Within ωB97M-V/C-PCM//B3LYP-D4, the aqueous oxidation of the Si-Ge bond of Si(OSiH3)(GeH3)2-GeH3 (a cluster model of SiGe under its native oxide) by HO2⁻ (3 further explicit waters, etchant at 1 mol/L, multistep oxidation) (remark: this method missed its lab check) is found to have a reactant-complex free energy at 25 °C, referenced to the free reactants of 36.3 kJ mol⁻¹, a ΔG(INT) vs. separated reactants (adduct, 25 °C) of -11.6 kJ mol⁻¹, a ΔG(TS2) vs. separated reactants (Ge–O forming, Si–Ge and O–O breaking, H transfer, 25 °C) of 6.0 kJ mol⁻¹ and a Gibbs energy ΔG of the post-reactive complex relative to the reactants at infinite separation (25 °C) of -448.0 kJ mol⁻¹.
Within ωB97M-V/C-PCM//B3LYP-D4, the aqueous cleavage of the Ge-Si bond of GeH-Si at a corner of a ten-atom cage cut from silicon and capped with H, as on a (111) face, with Si elsewhere (a cluster model of SiGe) by HF (3 more waters included explicitly, 1 mol dm⁻³ etchant, proceeds directly with no adduct) (remark: this method missed its lab check) is found to have a reactant-complex free energy at 25 °C, referenced to the free reactants of 39.4 kJ mol⁻¹, a free-energy barrier from the separated reactants for Ge–F bond formation and Ge–Si bond cleavage with hydrogen transfer at 25 °C of 202.9 kJ mol⁻¹ and a Gibbs energy ΔG of the post-reactive complex relative to the reactants at infinite separation (25 °C) of 52.3 kJ mol⁻¹.
the aqueous cleavage of the Si-N bond of Si(OH)F2-NHSiH3 (a cluster model of silicon nitride) by F⁻ (3 further explicit waters, etchant at 1 mol/L, associative path) was studied in DLPNO-CCSD(T)/CBS//B3LYP-D4 plus ωB97M-V/SMD solvation (remark: this method missed its lab check), where its reactant-complex free energy at 25 °C, referenced to the free reactants equals 18.1 kJ mol⁻¹, its G_rel of the 1st TS (Si–O formation with 2-fold H transfer, 25 °C, separated reactants as reference) equals 55.0 kJ mol⁻¹, its Gibbs free energy of the first intermediate (adduct) relative to the separated reactants at 25 °C equals 24.0 kJ mol⁻¹, its Gibbs free energy of TS2 (2 H transfers) relative to the separated reactants at 25 °C equals 50.8 kJ mol⁻¹, its Gibbs free energy of the second intermediate (adduct) relative to the separated reactants at 25 °C equals 10.2 kJ mol⁻¹ and its G_rel of the 3rd TS (Si-F bond-forming step, T = 25 °C, zero at separated reactants) equals 52.4 kJ mol⁻¹.
Within LC-ωPBE-D3(BJ)/SMD//B3LYP-D4, aqueous acid attack by H3O⁺ on cluster-modeled SiO2 (Si(OH)F2-OSiH3) with hydrolytic Si-O bond rupture (3 additional explicit water molecules, 1 M etchant, associative mechanism) (remark: this method missed its lab check; probably too high, as the hydronium must stay beside the bond) is found to have a reactant-complex free energy at 25 °C, referenced to the free reactants of 36.3 kJ mol⁻¹, a Gibbs free energy of the first transition state (Si-O bond formation) relative to the separated reactants at 25 °C of 61.6 kJ mol⁻¹, a Gibbs free energy of the first intermediate (adduct) relative to the separated reactants at 25 °C of 51.3 kJ mol⁻¹, a relative free energy of the second transition structure (H transfer) at 25 °C, with the sum of the isolated reactants set to zero of 71.5 kJ mol⁻¹, a Gibbs free energy of the second intermediate (adduct) relative to the separated reactants at 25 °C of 70.2 kJ mol⁻¹ and a ΔG(INT3, adduct) vs. separated reactants at 25 °C of 67.2 kJ mol⁻¹.
the aqueous cleavage of the Si-C bond of Si(OSiH3)3-CH3 (a cluster model of a low-k organosilicate) by OH⁻ with N(CH3)4⁺ (3 further explicit waters, etchant at 1 mol/L, its parts already together, associative path) was studied in ωB97M-V/C-PCM//B3LYP-D4 (remark: this method missed its lab check), where its reactant-complex free energy at 25 °C, referenced to the free reactants equals 37.6 kJ mol⁻¹, its Gibbs free energy of the first transition state (Si-O bond formation) relative to the separated reactants at 25 °C equals 44.8 kJ mol⁻¹, its ΔG(INT) vs. separated reactants (adduct, 25 °C) equals 8.7 kJ mol⁻¹, its Gibbs energy at 25 °C of the second transition state, where the Si–C bond is cleaved and hydrogen is transferred, referenced to infinitely separated reactants equals 117.8 kJ mol⁻¹ and its Gibbs energy ΔG of the post-reactive complex relative to the reactants at infinite separation (25 °C) equals -114.4 kJ mol⁻¹.
Si–Si bond cleavage in the silicon cluster model Si(OH)3-SiH3 by OH⁻ in the presence of N(CH3)4⁺ in aqueous solution (1 M pre-complexed etchant, +3 explicit H2O, associative route) was studied in LC-ωPBE-D3(BJ)/SMD//B3LYP-D4 (remark: this method missed its lab check), where its reactant-complex free energy at 25 °C, referenced to the free reactants equals -16.7 kJ mol⁻¹, its Gibbs free energy of the first transition state (Si-O bond formation) relative to the separated reactants at 25 °C equals 36.4 kJ mol⁻¹, its Gibbs free energy of the first intermediate (adduct) relative to the separated reactants at 25 °C equals 11.3 kJ mol⁻¹, its relative Gibbs energy of TS2 (Si-Si cleavage, 25 °C, separated reactants = 0) equals 22.1 kJ mol⁻¹, its G_rel of intermediate 2 after bond scission and attachment of a new group to the center (25 °C, reference: separated reactants) equals -15.0 kJ mol⁻¹ and its Gibbs free energy of TS3 (H transfer) relative to the separated reactants at 25 °C equals -9.9 kJ mol⁻¹.
Within DLPNO-CCSD(T)/CBS//B3LYP-D4 plus ωB97M-V/SMD solvation, the aqueous cleavage of the Si-N bond of Si(NHSiH3)3-NH2 (a cluster model of silicon nitride) by water (3 further explicit waters, in pure water, associative path) (remark: this method missed its lab check) is found to have a reactant-complex free energy at 25 °C, referenced to the free reactants of 20.3 kJ mol⁻¹, a Gibbs free energy of the first transition state (Si-O bond formation) relative to the separated reactants at 25 °C of 97.3 kJ mol⁻¹, a ΔG(INT) vs. separated reactants (adduct, 25 °C) of 6.7 kJ mol⁻¹ and a Gibbs energy ΔG of the post-reactive complex relative to the reactants at infinite separation (25 °C) of -28.9 kJ mol⁻¹.
the aqueous cleavage of the Si-Si bond of Si(SiH3)2(OH)-SiH3 (a cluster model of silicon) by HF (4 further explicit waters, etchant at 1 mol/L, associative path) was studied in ωB97M-V/SMD//B3LYP-D4 (remark: this method missed its lab check), where its reactant-complex free energy at 25 °C, referenced to the free reactants equals 24.4 kJ mol⁻¹, its Gibbs free energy of the first transition state (Si-F bond formation) relative to the separated reactants at 25 °C equals 68.8 kJ mol⁻¹, its Gibbs free energy of the first intermediate (adduct) relative to the separated reactants at 25 °C equals 58.4 kJ mol⁻¹, its relative Gibbs energy of TS2 (Si-Si cleavage, 25 °C, separated reactants = 0) equals 90.2 kJ mol⁻¹, its G_rel of intermediate 2 after bond scission and attachment of a new group to the center (25 °C, reference: separated reactants) equals 80.8 kJ mol⁻¹ and its Gibbs free energy of TS3 (H transfer) relative to the separated reactants at 25 °C equals 83.1 kJ mol⁻¹.
the Si(NH2)3-NHSiF3 + HF reaction in water (Si–N bond breaking, silicon nitride cluster model) (3 additional explicit water molecules, 1 M etchant, associative mechanism) was studied in PBE0-D3(BJ)/SMD//B3LYP-D4 (remark: this method missed its lab check), where its reactant-complex free energy at 25 °C, referenced to the free reactants equals 1.4 kJ mol⁻¹, its Gibbs free energy of the first transition state (Si-F bond formation) relative to the separated reactants at 25 °C equals 20.4 kJ mol⁻¹, its Gibbs free energy of the first intermediate (adduct) relative to the separated reactants at 25 °C equals -53.6 kJ mol⁻¹, its Gibbs free energy of the second intermediate (adduct) relative to the separated reactants at 25 °C equals -18.7 kJ mol⁻¹, its third transition-state free energy at 25 °C for silicon–oxygen bond formation with hydrogen transfer, referenced to infinitely separated reactants equals 34.3 kJ mol⁻¹ and its ΔG(INT3, adduct) vs. separated reactants at 25 °C equals -57.4 kJ mol⁻¹.
the aqueous cleavage of the Si-O bond of Si-OH at a corner of the cube Si8O12, whose other corners bear H (a cluster model of SiO2) by HF (3 additional explicit water molecules, 1 M etchant, associative mechanism) was studied in r2SCAN-D4/SMD//B3LYP-D4 (remark: this method missed its lab check), where its reactant-complex free energy at 25 °C, referenced to the free reactants equals 17.7 kJ mol⁻¹, its ΔG(INT) vs. separated reactants (adduct, 25 °C) equals 8.8 kJ mol⁻¹, its ΔG‡(TS2) with respect to the separated reactants for Si–O bond scission at 25 °C equals 48.1 kJ mol⁻¹ and its Gibbs energy ΔG of the post-reactive complex relative to the reactants at infinite separation (25 °C) equals 17.9 kJ mol⁻¹.
Within DLPNO-CCSD(T)/CBS//B3LYP-D4 plus ωB97M-V/SMD solvation, Si-F bond breaking on halogen-etched silicon with H2O as the attacking species (SiH2(SiH3)-F cluster, aq.) (extra explicit H2O: 3, medium: pure water, mechanism: associative) (remark: this method missed its lab check) is found to have a reactant-complex free energy at 25 °C, referenced to the free reactants of 23.5 kJ mol⁻¹, a Gibbs free energy of the first intermediate (adduct) relative to the separated reactants at 25 °C of 23.0 kJ mol⁻¹, a Gibbs free energy of the second intermediate (adduct) relative to the separated reactants at 25 °C of 82.1 kJ mol⁻¹ and a Gibbs energy ΔG of the post-reactive complex relative to the reactants at infinite separation (25 °C) of 36.7 kJ mol⁻¹.
hydrolysis of the Si–N bond in the SiCN cluster model Si(OH)3-NHCH3 by H2O in aqueous solution (extra explicit H2O: 3, medium: pure water, mechanism: associative) was studied in r2SCAN-D4/SMD//B3LYP-D4 (remark: this method missed its lab check), where its reactant-complex free energy at 25 °C, referenced to the free reactants equals -3.7 kJ mol⁻¹, its Gibbs free energy of the first intermediate (adduct) relative to the separated reactants at 25 °C equals 32.7 kJ mol⁻¹, its Gibbs free energy of the second intermediate (adduct) relative to the separated reactants at 25 °C equals -19.4 kJ mol⁻¹, its G_rel of the 3rd TS (Si-N bond-breaking step, T = 25 °C, zero at isolated reactants) equals -5.9 kJ mol⁻¹ and its Gibbs energy ΔG of the post-reactive complex relative to the reactants at infinite separation (25 °C) equals -49.7 kJ mol⁻¹.
H3PO4-assisted hydrolysis of the Si–O bond in the SiO2 cluster model Si(OSiH3)2Cl-OSiH3 in aqueous solution (3 additional explicit water molecules, 1 M etchant, associative mechanism) was studied in ωB97M-V/C-PCM//B3LYP-D4 (remark: this method missed its lab check), where its reactant-complex free energy at 25 °C, referenced to the free reactants equals 42.2 kJ mol⁻¹, its Gibbs free energy of the first transition state (Si-O bond formation) relative to the separated reactants at 25 °C equals 54.8 kJ mol⁻¹, its relative free energy of the second transition structure (H transfer) at 25 °C, with the sum of the isolated reactants set to zero equals 91.0 kJ mol⁻¹, its Gibbs free energy of the second intermediate (adduct) relative to the separated reactants at 25 °C equals 62.9 kJ mol⁻¹, its ΔG(INT3, adduct) vs. separated reactants at 25 °C equals 55.8 kJ mol⁻¹ and its Gibbs energy ΔG of the post-reactive complex relative to the reactants at infinite separation (25 °C) equals 51.9 kJ mol⁻¹.
Within ωB97M-V/SMD//B3LYP-D4, aqueous acid attack by H3O⁺ on cluster-modeled SiO2 (Si(OH)2F-OSi(OH)3) with hydrolytic Si-O bond rupture (3 additional explicit water molecules, 1 M etchant, associative mechanism) (remark: this method missed its lab check; probably too high, as the hydronium must stay beside the bond) is found to have a reactant-complex free energy at 25 °C, referenced to the free reactants of 25.9 kJ mol⁻¹, a Gibbs free energy of the first transition state (Si-O bond formation) relative to the separated reactants at 25 °C of 63.6 kJ mol⁻¹, a Gibbs free energy of the first intermediate (adduct) relative to the separated reactants at 25 °C of 57.0 kJ mol⁻¹, a Gibbs free energy of the second intermediate (adduct) relative to the separated reactants at 25 °C of 80.8 kJ mol⁻¹, a ΔG(INT3, adduct) vs. separated reactants at 25 °C of 77.6 kJ mol⁻¹ and a Gibbs energy ΔG of the post-reactive complex relative to the reactants at infinite separation (25 °C) of 51.7 kJ mol⁻¹.
NH3-assisted hydrolysis of the Si–Ge bond in the SiGe cluster model SiH2(GeH3)-GeH3 in aqueous solution (3 more waters included explicitly, 1 mol dm⁻³ etchant, proceeds directly with no adduct) was studied in LC-ωPBE-D3(BJ)/SMD//B3LYP-D4 (remark: this method missed its lab check), where its reactant-complex free energy at 25 °C, referenced to the free reactants equals 26.8 kJ mol⁻¹, its TS1 Gibbs energy at 25 °C referenced to the separated reactants (silicon–oxygen bond formation, silicon–germanium bond cleavage and hydrogen transfer) equals 80.8 kJ mol⁻¹, its Gibbs free energy of the intermediate (bond cleaved, new group on the central atom) relative to the separated reactants at 25 °C equals 63.5 kJ mol⁻¹, its relative free energy of the second transition structure (H transfer) at 25 °C, with the sum of the isolated reactants set to zero equals 67.9 kJ mol⁻¹ and its Gibbs energy ΔG of the post-reactive complex relative to the reactants at infinite separation (25 °C) equals -26.6 kJ mol⁻¹.
Within DLPNO-CCSD(T)/CBS//B3LYP-D4 plus ωB97M-V/SMD solvation, the aqueous cleavage of the Si-P bond of SiH2(OH)-PH2 (a cluster model of phosphorus-doped silicon) by HF2⁻ (3 additional explicit water molecules, 1 M etchant, associative mechanism) (remark: this method missed its lab check) is found to have a reactant-complex free energy at 25 °C, referenced to the free reactants of 19.3 kJ mol⁻¹, a ΔG(INT) vs. separated reactants (adduct, 25 °C) of 33.2 kJ mol⁻¹, a G(TS2) − G(separated reactants) for Si–P bond breaking with H transfer at 25 °C of 41.5 kJ mol⁻¹ and a Gibbs energy ΔG of the post-reactive complex relative to the reactants at infinite separation (25 °C) of -82.3 kJ mol⁻¹.
the aqueous cleavage of the Si-O bond of SiF3-OPO(OH)2 (a cluster model of phosphosilicate glass) by HF2⁻ (3 further explicit waters, etchant at 1 mol/L, associative path) was studied in PBE0-D3(BJ)/SMD//B3LYP-D4 (remark: this method missed its lab check), where its reactant-complex free energy at 25 °C, referenced to the free reactants equals -23.4 kJ mol⁻¹, its Gibbs free energy of the first transition state (Si-O bond formation and H transfer) relative to the separated reactants at 25 °C equals -14.9 kJ mol⁻¹, its Gibbs free energy of the first intermediate (adduct) relative to the separated reactants at 25 °C equals -45.6 kJ mol⁻¹, its Gibbs free energy of TS2 (2 H transfers) relative to the separated reactants at 25 °C equals -38.9 kJ mol⁻¹, its Gibbs free energy of the second intermediate (adduct) relative to the separated reactants at 25 °C equals -47.8 kJ mol⁻¹ and its Gibbs free energy of the third transition state (Si–F bond formation with 3 H transfers) relative to the separated reactants at 25 °C equals -31.8 kJ mol⁻¹.
Within PBE0-D3(BJ)/SMD//B3LYP-D4, aqueous acid attack by H3O⁺ on cluster-modeled Y2O3 (YCl2(H2O)-OY(OH)2(H2O)) with hydrolytic Y-O bond rupture (3 extra explicit H2O, [etchant] = 1 M, hydrolysis pathway) (remark: this method missed its lab check; includes the metal's uptake of water; the metal may hold too few waters; forms with a further bridge, which can be much lower, were left out) is found to have a reactant-complex free energy at 25 °C, referenced to the free reactants of -135.7 kJ mol⁻¹, a free energy change from the separate reactants to the Y-O bond-breaking transition state at 25 °C of -85.9 kJ mol⁻¹ and a Gibbs energy ΔG of the post-reactive complex relative to the reactants at infinite separation (25 °C) of -90.1 kJ mol⁻¹.
Within LC-ωPBE-D3(BJ)/SMD//B3LYP-D4, aqueous-phase Si–N bond cleavage by H2O, assisted by H3PO4, at the Si(OH)2-NH linkage of the ring Si(OH)2NH(SiH2NH) (cluster model of silicon nitride) (3 additional explicit water molecules, 1 M etchant, associative mechanism) (remark: this method missed its lab check) is found to have a reactant-complex free energy at 25 °C, referenced to the free reactants of 0.5 kJ mol⁻¹, a Gibbs free energy of the first transition state (Si-O bond formation) relative to the separated reactants at 25 °C of 12.5 kJ mol⁻¹, a Gibbs free energy of the first intermediate (adduct) relative to the separated reactants at 25 °C of -29.2 kJ mol⁻¹, a Gibbs free energy of the second intermediate (adduct) relative to the separated reactants at 25 °C of -23.7 kJ mol⁻¹, a G(TS2) − ΣG(isolated reactants) for Si–N bond breaking with 2 H transfers at 25 °C of -24.1 kJ mol⁻¹ and a Gibbs energy ΔG of the post-reactive complex relative to the reactants at infinite separation (25 °C) of -107.7 kJ mol⁻¹.
aqueous acid attack by H3O⁺ on cluster-modeled SiO2 (SiF3-OSi(OH)3) with hydrolytic Si-O bond rupture (3 additional explicit water molecules, 1 M etchant, associative mechanism) was studied in r2SCAN-D4/SMD//B3LYP-D4 (remark: this method missed its lab check; probably too high, as the hydronium must stay beside the bond), where its reactant-complex free energy at 25 °C, referenced to the free reactants equals 29.0 kJ mol⁻¹, its Gibbs free energy of the first transition state (Si-O bond formation) relative to the separated reactants at 25 °C equals 48.7 kJ mol⁻¹, its Gibbs free energy of the first intermediate (adduct) relative to the separated reactants at 25 °C equals 38.0 kJ mol⁻¹, its Gibbs free energy of TS2 (2 H transfers) relative to the separated reactants at 25 °C equals 44.0 kJ mol⁻¹, its Gibbs free energy of the second intermediate (adduct) relative to the separated reactants at 25 °C equals 49.1 kJ mol⁻¹ and its Gibbs free energy of TS3 (H transfer) relative to the separated reactants at 25 °C equals 56.4 kJ mol⁻¹.
Within LC-ωPBE-D3(BJ)/SMD//B3LYP-D4, In–P bond cleavage in InCl2(H2O)-PH2 (a cluster model of InP) by HF in aqueous solution (plus 3 explicit H2O, etchant conc. 1 M, route beginning with attachment of the incoming group to the metal) (remark: this method missed its lab check; includes the metal's uptake of water; the metal may hold too few waters) is found to have a reactant-complex free energy at 25 °C, referenced to the free reactants of 10.1 kJ mol⁻¹, a Gibbs free energy of the first transition state (In-F bond formation and H transfer) relative to the separated reactants at 25 °C of 30.8 kJ mol⁻¹, a free energy of intermediate 1 (bond not yet cleaved, new ligand other than water bound to the metal) at 25 °C with respect to the separated reactants of 17.1 kJ mol⁻¹, a relative free energy of the second transition structure (H transfer) at 25 °C, with the sum of the isolated reactants set to zero of 49.5 kJ mol⁻¹, a ΔG(separated reactants → Int2) at 25 °C, with the bond still intact and a new ligand other than water on the metal of -7.8 kJ mol⁻¹ and a G_rel of the 3rd TS (In-P bond-breaking step, T = 25 °C, zero at isolated reactants) of 10.3 kJ mol⁻¹.
Within ωB97M-V/C-PCM//B3LYP-D4, the aqueous oxidation of the Si-Si bond of Si(OH)-Si at a corner of a ten-atom cage cut from silicon and capped with H, as on a (111) face (a cluster model of silicon) by peracetic acid (explicit solvation by 3 extra waters, 1 molar etchant, oxidation in more than one elementary step) (remark: this method missed its lab check) is found to have a reactant-complex free energy at 25 °C, referenced to the free reactants of 23.1 kJ mol⁻¹, a G_rel of the 1st TS (Si–O formation with 2-fold H transfer, 25 °C, separated reactants as reference) of 88.5 kJ mol⁻¹, a ΔG(INT) vs. separated reactants (adduct, 25 °C) of 81.7 kJ mol⁻¹, a ΔG(isolated reactants → TS2) at 25 °C (Si-O forms while Si-Si and O-O break in TS2) of 96.1 kJ mol⁻¹ and a Gibbs energy ΔG of the post-reactive complex relative to the reactants at infinite separation (25 °C) of -480.8 kJ mol⁻¹.
Within r2SCAN-D4/SMD//B3LYP-D4, aqueous-phase scission by HF of the Ga–O linkage in the [Ga(OH)3–OSi(OH)3]⁻ cluster representing a silicate of gallium (plus 3 explicit H2O, etchant conc. 1 M, route beginning with attachment of the incoming group to the metal) (remark: this method missed its lab check; includes the metal's uptake of water; the metal may hold too few waters; forms with a further bridge, which can be much lower, were left out) is found to have a reactant-complex free energy at 25 °C, referenced to the free reactants of -17.8 kJ mol⁻¹, a Gibbs free energy of the first transition state (Ga-F bond formation) relative to the separated reactants at 25 °C of 11.0 kJ mol⁻¹, a free energy of intermediate 1 (bond not yet cleaved, new ligand other than water bound to the metal) at 25 °C with respect to the separated reactants of -29.8 kJ mol⁻¹, a Gibbs free energy of TS2 (2 H transfers) relative to the separated reactants at 25 °C of 13.4 kJ mol⁻¹, a ΔG(separated reactants → Int2) at 25 °C, with the bond still intact and a new ligand other than water on the metal of -4.8 kJ mol⁻¹ and a Gibbs energy ΔG of the post-reactive complex relative to the reactants at infinite separation (25 °C) of -17.0 kJ mol⁻¹.
aqueous-phase oxidation of the germanium–hydrogen bond of GeH(GeH3)F-H, a cluster representing germanium, by peroxyacetic acid (explicit solvation by 3 extra waters, 1 molar etchant, oxidation in more than one elementary step) was studied in LC-ωPBE-D3(BJ)/SMD//B3LYP-D4 (remark: this method missed its lab check), where its reactant-complex free energy at 25 °C, referenced to the free reactants equals 22.6 kJ mol⁻¹, its ΔG(INT) vs. separated reactants (adduct, 25 °C) equals 25.2 kJ mol⁻¹, its Gibbs energy of the second transition state relative to the separated reactants (Ge-O forms, H-O forms, Ge-H breaks and O-O breaks, 25 °C) equals 156.2 kJ/mol and its Gibbs energy ΔG of the post-reactive complex relative to the reactants at infinite separation (25 °C) equals -362.2 kJ mol⁻¹.